Computed values

compound, symmetry, system, functional, remark, result
vanadium thallium fluoride (VTlF₂), -, "(112̄0)-oriented slab, ≈10-Å-thick layer with the outermost Tl substituted by Ga, indices in the ordered crystal's lattice basis", DFT-HSE06, doubtful, N(E) within ~0.2 eV of E_F 0.128 states/eV per atom; spin polarisation of the electronic states near the Fermi level 1.28 %
tetragonal strontium silver copper phosphide (Sr₂AgCu₃P₄), P4̄m2, "neutral antisite Cu on the P sublattice (site 1 of 3), 30-atom simulation cell", DFT-PBEsol, doubtful: it relaxed to a cell whose proportions differ from the given one's by over 8%, N(E) within ~0.4 eV of E_F 0.306 states/eV per atom
tetragonal HfNbSn intermetallic, I4/mmm, "(001) slab, 22.7 Å thick layer", DFT-PBEsol, -, surface energy 1.3 J m-2
ScPd, Pm-3m, "Ag substituting for Pd, 12.5% Ag", DFT-HSE06, doubtful, N(E) within ~0.4 eV of E_F 0.507 states/eV per atom